Simulation summary

| Compound | Symmetry | System | Theory | Remark | Substitution energy E_sub [eV] |
|---|---|---|---|---|---|
| In3Se4 | R-3m | Ti atom occupying an In lattice site (Ti_{In}) (3-fold site), 1 in every 12 substituted | BEEF-vdW | doubtful | -1.14 |
| Au5Cu4Al | P4/mmm | Pd atom occupying an Au lattice site (Pd_{Au}) (next to 2 Au and 8 Cu), 1 in every 20 substituted | r2SCAN | - | -0.24 |
| V7Ge | Pm-3 | Sn atom occupying a Ge lattice site (Sn_{Ge}), 1 in every 4 substituted | LDA | doubtful: it includes the strain energy of another functional's geometry | 1.32 |
| Ti4TaAl5 | P4/mmm | Ga atom occupying an Al lattice site (Ga_{Al}) (site 2 of 3), 1 in every 20 substituted | PET-OMAD-S (machine-learned potential) | - | -0.08 |